crystal, case, method, remark, ¹³C Fermi contact term a [MHz], ¹³C anisotropic hyperfine parameter b (A∥ = a + 2b) [MHz]
3C-CSi, "O_C, 3C polytype, charge +1, spin 1/2, about Td symmetry, nucleus: C with 4 Si at 1.89 Å, 5.53 Å from the atom with the most spin, mean of 8 alike", r2SCAN on HSE06 geometries, the cell is far too small for this state; in a test radical the isotropic part was over 25% off the all-electron value, 13.6, 0.01